First-principles data

We ran r²SCAN on an O vacancy with added H near the interface of amorphous ZrO2 on amorphous SiO2 (0.3 Å into the amorphous ZrO2 from interface 1) (remark: one site in one model; includes a wider rearrangement of the stack; its depth differs with its charge; not checked against measurements) and found that its binding energy (positive if bound) relative to a free H atom (charge -1 before and after) is 3.27 eV and its binding energy (positive if bound) relative to a free H atom (Fermi level at the CBM of amorphous ZrO2) is 3.27 eV.
We ran PBE0-D3(BJ)/SMD//B3LYP-D4 on the solution-phase reaction H2O2 + GeF(OH)(GeH3)2 → H2O + GeF(OH)(GeH3)(OGeH3) (solvent: water) (undissociated species, c = 1 mol/L, pure H2O as implicit solvent only) (remark: checked against only a few measurements) and found that its Gibbs energy of reaction at 25 °C is -359.4 kJ/mol.
We ran r2SCAN on HSE06 geometries on Hf on Zr's site next to N on O's site in monoclinic ZrO2 in P21/c (charge +2, spin 1/2, on the O site with 3 Zr at a mean 2.09 Å, about C1 symmetry, nucleus: O with 3 Zr at 2.07 to 2.17 Å, 2.63 Å from the atom with the most spin) (remark: in a test radical the isotropic part was over 25% off the all-electron value) and found that its isotropic ¹⁷O hyperfine coupling a is -6.88 MHz and its axial ¹⁷O hyperfine coupling b (A∥ = a + 2b) is -5.33 MHz.
We ran r²SCAN on Ga at the Σ19 (116)[1-10] symmetric tilt grain boundary in bcc Mo (substituting on the most open Mo site, one solute atom per 0.61 nm²) (remark: this method missed its lab check) and found that its segregation energy from a substitutional site in bulk Mo (negative if bound) is -0.25 eV.
When Be incorporated on the Ga sublattice in β-gallium(III) oxide in C2/m, monoclinic (charge +1, spin 1, on the Ga site with 4 O at a mean 1.84 Å, about C1 symmetry, nucleus: Ga with 4 O at 1.81 to 1.93 Å, 3.37 Å from the atom with the most spin) is calculated with HSE (remark: a lower, rearranged state exists; the isotropic part lacks core polarization), the principal ⁶⁹Ga hyperfine value (smallest in size) is -32.1 MHz, the principal ⁶⁹Ga hyperfine value (middle in size) is -33.1 MHz and the principal ⁶⁹Ga hyperfine value (largest in size) is -34.3 MHz.
When the etch step (*Ge)(*GeH)2Ge• + CF3I(g) → (*Ge)(*GeH)2GeI + CF3(g) (the dangling bond taking I from CF3I) on Ge(110), with one H on each top Ge atom (1.36 nm² cell) is calculated with RPBE//r2SCAN+rVV10 (remark: not checked against measurements), the adsorption energy before reaction (negative if bound) is 0.14 eV, the reaction energy (from the separated reactants to the separated products) is 0.03 eV, the reaction energy (from the separated reactants to the adsorbed products, before desorption) is 0.09 eV and the desorption energy of the gaseous product is -0.05 eV.
When the reaction Mg* + 2 F* + 2 H2O(g) → Mg vacancy + Mg(OH)2(g) + 2 HF(g) at a top Mg atom (originally bonded to 5 F) on MgF2(110) (1.58 nm² cell) is calculated with r2SCAN+rVV10 (remark: this method missed its lab check on which materials etch), the overall reaction energy per atom removed is 7.56 eV.
When F-43m ZnSe with [Na_Zn] = 1.4×10²¹ cm⁻³ (6.25% of Zn sites) (neutral dopants arranged periodically, fixed undoped r2SCAN cell, without spin-orbit interaction) is calculated with TASK on r2SCAN geometries (remark: the same calculation in HSE06 missed its lab check), the rise of the absorption edge (undoped host with as many holes in rigid bands) is 0.425 eV, the optical effective mass (undoped host with as many holes in rigid bands) is 0.716 m_e and the unscreened plasma energy (undoped host with as many holes in rigid bands) is 1.63 eV.
When substitutional Ar on the W site at the 1/2⟨111⟩ 71° mixed dislocation in tungsten in Im-3m, cubic (Burgers vector b = 1/2⟨111⟩, ξ = ⟨111⟩, glide on (110), linear defect density of 1 per 8.2 Å) is calculated with GGA-PBEsol, the distance from Ar to its nearest atom (in the bulk) is 2.74 Å and the Löwdin charge of Ar (in the bulk) is 0.47 e.
We ran HSE06-D3(BJ)//r2SCAN+rVV10 on the reaction Hf(SCH3)* + 3 F* → Hf vacancy + HfF3(SCH3)(g) at a top Hf atom (originally bonded to 6 F; already out on the surface, 6.3 Å from its lattice site) on fluorine-terminated m-HfO2(-111) with a F surface density of 18.3 nm⁻² (1.31 nm² supercell with the surface rebuilt) (remark: not checked against measurements; the surface has many rebuilt forms, and lower ones may exist; the surface is metastable, as it has a lower form) and found that its desorption energy of the etch product is 2.58 eV.
When the aqueous equilibrium [Pt(C3H3O4)(H2O)3]⁺ ⇌ [Pt(C3H2O4)(H2O)2] + H2O + H⁺ (ligand, in any protonation state: malonate) is calculated with r2SCAN-D4/SMD//B3LYP-D4 with 12 explicit outer waters (remark: the same calculation in ωB97M-V/SMD missed its lab check; the method's mean absolute error on like measurements is 2.6 log units), the pKa at 25 °C is -2.9.
When Na incorporated on the Al sublattice in GaAl7N8 in Cm, monoclinic (chemically ordered alloy, 2a site, 4 N neighbors, mean bond length 1.90 Å) is calculated with HSE, the distance from the Na atom to its nearest neighbour, N (charge 0) is 2.17 Å and the displacement of the Na atom from the lattice site (charge 0) is 0.06 Å.